- HfO4W (Cmmm), [001] axis strained uniaxially by -2%: PBEsol density of states within about 0.2 eV of the Fermi energy 0.678 states/eV per atom